DFT results

r2SCAN predicts that Sc2Ru2C3 (C2/m) has a plasma frequency of 3.54 eV, a rms Fermi velocity of 3.69 ×10⁵ m/s, a resistivity times mean free path of 16.1 ×10⁻¹⁶ Ω m², a lowest plasma frequency of 2.75 eV, a highest plasma frequency of 3.89 eV and a resistivity times mean free path along best axis of 13.0 ×10⁻¹⁶ Ω m².